2H-WSe2 (P63/mmc), at 6 GPa; rev-vdW-DF2; lowest zone-centre optic mode frequency (negative when imaginary): 36.67 cm⁻¹
Hf6O (P-31c, no. 163); r2SCAN meta-GGA; calculated bandgap: 0.00 eV
NiPd2Co (Cm, no. 8); revPBE; net spin moment: 0.83 μB per atom
NiSi2 (Fm-3m, no. 225), -1.2% (001) biaxial strain; GFN1-xTB (tight binding); lowest zone-centre optic mode frequency (negative when imaginary): 152.4 cm⁻¹
Gd2GaAlO6 (R3); MACE-MPA-0 (machine-learned potential); bulk modulus B0: 158 GPa
MoSSe (P-6m2, no. 187), +2% (0001) biaxial strain; PBE+D3(BJ); reciprocal of the direction-averaged inverse hole effective mass: 0.697 m₀; ΔE vs. the undeformed cell: 10.72 meV per atom; average of the two in-plane principal stresses (tension taken as positive): 4.676 GPa
MoRu2Al (Fm-3m); r2SCAN meta-GGA; elastic modulus C44: 118.9 GPa; Poisson's ratio (Voigt–Reuss–Hill average): 0.342; speed of sound (longitudinal, polycrystalline): 6.321 km/s; transverse elastic wave velocity in the polycrystal: 3.097 km/s; ΘD (elastic): 428.4 K
ordered ZnSe0.5Te0.5 (P-4m2, no. 115); DFT (PBEsol); elastic modulus C33: 76.65 GPa; elastic modulus C44: 34.42 GPa; Poisson's ratio (Voigt–Reuss–Hill average): 0.303; speed of sound (longitudinal, polycrystalline): 4.040 km/s; transverse elastic wave velocity in the polycrystal: 2.147 km/s; ΘD (elastic): 243.8 K
NiAs-type MoN (P6_3/mmc, no. 194), ε_[1-100] = -2%, uniaxial; DFT-LDA; mean strain normal to the load axis: 0.506 %
NbCrCSi (R3m, no. 160), -2.4% (0001) biaxial strain; vdW-DF-cx; D(E) averaged from about 0.2 eV below to about 0.2 eV above EF: 0.919 states/eV per atom; average electron speed at the Fermi level: 2.708 10⁵ m/s; spin polarisation of the electronic states near the Fermi level: -6.26 %; largest local spin magnetic moment μ_spin: 0.141 Bohr magnetons
B12PbSn (P4/mmm, no. 123); PET-MAD-S 1.6 (machine-learned potential); bulk modulus B0: 159 GPa
AlIn5N6 (Cm, no. 8), ε_[100] = +1.5%, uniaxial; PET-OMAD-S (machine-learned potential); ΔE vs. the undeformed cell: 1.629 meV per atom; tension-positive uniaxial stress: 2.371 GPa